## Au6CuPdIn2 (P3m1), 1 + 1 superlattice
r2SCAN results
density: 13.43 g/cm³
mean distance to the nearest neighbour: 2.690 Å
lattice constant a: 4.483 Å
lattice constant c: 11.24 Å
mean distance from Cu to its 11 nearest neighbours: 2.925 Å
mean distance from Pd to its 11 nearest neighbours: 2.987 Å

## SrNiPtGe (P2/c), 2 + 2 superlattice
r2SCAN results
density: 8.270 g/cm³
mean distance to the nearest neighbour: 2.578 Å
lattice constant a: 5.858 Å
lattice constant b: 8.456 Å
lattice constant c: 7.363 Å
β of the conventional cell: 114.3 °

## TaNbRu2Co2Pt2 (Pmmm), 1 + 1 superlattice
r2SCAN results
density: 14.63 g/cm³
mean distance to the nearest neighbour: 2.657 Å
lattice constant a: 3.745 Å
lattice constant b: 3.771 Å
lattice constant c: 7.908 Å
mean distance from Nb to its 12 nearest neighbours: 2.705 Å

## SnSi2Ge2C (Pm), 1 + 1 superlattice
r2SCAN results
density: 4.786 g/cm³
mean distance to the nearest neighbour: 2.165 Å
lattice constant a: 5.395 Å
lattice constant b: 3.734 Å
lattice constant c: 11.44 Å
β of the conventional cell: 90.55 °

## CaSb2O4 (C2/m, #12)
PBEsol results
density: 5.139 g/cm³
mean distance to the nearest neighbour: 2.087 Å
lattice constant a: 11.00 Å
lattice constant b: 3.480 Å
lattice constant c: 6.393 Å
β of the conventional cell: 113.4 °

## Ni4RhTi (F-43m, #216)
r2SCAN results
density: 9.070 g/cm³
mean distance to the nearest neighbour: 2.445 Å
lattice constant a: 6.560 Å
mean distance from Ni to its 6 nearest neighbours: 2.319 Å

## Cd3MgSe2S2 (R3m), 4 + 4 superlattice
HSE06 results
density: 4.568 g/cm³
mean distance to the nearest neighbour: 2.562 Å
lattice constant a: 4.217 Å
lattice constant c: 82.66 Å
mean distance from S to its 4 nearest neighbours: 2.550 Å
mean distance from Se to its 4 nearest neighbours: 2.618 Å

## Al3CuTi2 (P-6m2, #187)
r2SCAN results
density: 4.377 g/cm³
mean distance to the nearest neighbour: 2.589 Å
lattice constant a: 4.276 Å
lattice constant c: 5.757 Å
mean distance from Ti to its 14 nearest neighbours: 2.861 Å